First-principles data

Task: estimate the r2SCAN+rVV10 result for F/AlN(101̄0) with 13.0 F atoms nm⁻² adsorbed on the originally clean surface (0.93 nm² cell) (remark: a rebuilt layer, which a real surface needn't reach; not fully relaxed).
Answer: number of broken back bonds per cell 14

Task: estimate the r2SCAN+rVV10 result for hydroxylated β-Ga2O3(010), with 5.8 terminal OH and 5.8 bridging OH per nm², after adsorbing 4.4 HCl per nm² (1.37 nm² cell).
Answer: number of broken back bonds per cell 0.0

Task: estimate the r2SCAN+rVV10 result for O/RuAl(110) with 23.9 O atoms nm⁻² adsorbed on the originally clean surface (1.00 nm² cell) (remark: a rebuilt layer, which a real surface needn't reach; r2SCAN+rVV10's magnetism here may be an artefact).
Answer: number of broken back bonds per cell 96

Task: estimate the r2SCAN+rVV10 result for a rearranged OH-bearing amorphous InGaZnO₄ slab with 6.9 Br atoms per nm² in place of OH (1.16 nm² cell) (remark: a rebuilt layer, which a real surface needn't reach; one patch of a glass that a learned potential made).
Answer: number of broken back bonds per cell 5

Q: What does r2SCAN+rVV10 give for amorphous Al₂O₃ with OH (rearranged, 5.4 HF adsorbed per nm²) (1.11 nm² cell) (remark: a rebuilt layer, which a real surface needn't reach; one patch of a glass that a learned potential made)?
A: The number of broken back bonds per cell is 8.

Q: What does r2SCAN+rVV10 give for H/Cu(110) with 5.6 H atoms nm⁻² adsorbed on the originally clean surface (0.72 nm² cell)?
A: The number of broken back bonds per cell is 0.0.

Task: estimate the r2SCAN+rVV10 result for OH-covered m-HfO₂(001) with 7.6 nm⁻² bridge-bonded OH, after one-for-one Br-for-OH exchange of 3.8 OH nm⁻² (1.05 nm² cell).
Answer: number of broken back bonds per cell 0.0

Q: What does r2SCAN+rVV10 give for Br/Pt(111) with 7.5 Br atoms nm⁻² adsorbed on the originally clean surface (0.80 nm² cell) (remark: a rebuilt layer, which a real surface needn't reach; r2SCAN+rVV10's magnetism here may be an artefact)?
A: The number of broken back bonds per cell is 9.

Task: estimate the r2SCAN+rVV10 result for H/Ru(0001) with 23.8 H atoms nm⁻² adsorbed on the originally clean surface (0.76 nm² cell).
Answer: number of broken back bonds per cell 0.0

Task: estimate the r2SCAN+rVV10 result for β-Si₃N₄(0001) with surface densities of 6.0 nm⁻² OH and 6.0 nm⁻² NH, following replacement of 4.0 nm⁻² OH with F (1.50 nm² cell) (remark: the starting surface has a lower form).
Answer: number of broken back bonds per cell 0.0

Q: What does r2SCAN+rVV10 give for Cl/Ag(111) with 1.2 Cl atoms nm⁻² adsorbed on the originally clean surface (0.86 nm² cell)?
A: The number of broken back bonds per cell is 0.0.

Q: What does r2SCAN+rVV10 give for fluorinated wurtzite ZnO(0001) (5.6 bridging F/nm²) after adsorption of 5.5 HF/nm² (1.08 nm² cell) (remark: a rebuilt layer, which a real surface needn't reach; the polar slab has an unscreened field)?
A: The number of broken back bonds per cell is 18.

Task: estimate the r2SCAN+rVV10 result for O/Al(111) with 29.0 O atoms nm⁻² adsorbed on the originally clean surface (0.83 nm² cell) (remark: a rebuilt layer, which a real surface needn't reach).
Answer: number of broken back bonds per cell 72

Q: What does r2SCAN+rVV10 give for (2×1) Si(100) with H on every dimer atom, one each, after 3.4 nm⁻² of the H is displaced by I (1.18 nm² cell)?
A: The number of broken back bonds per cell is 0.0.

Q: What does r2SCAN+rVV10 give for initially bare anatase TiO2(101), after replacing 1.7 O per nm² by S (1.16 nm² cell)?
A: The number of broken back bonds per cell is 0.0.

Task: estimate the r2SCAN+rVV10 result for F/NiAl(110) with 4.3 F atoms nm⁻² adsorbed on the originally clean surface (0.92 nm² cell) (remark: a rebuilt layer, which a real surface needn't reach).
Answer: number of broken back bonds per cell 7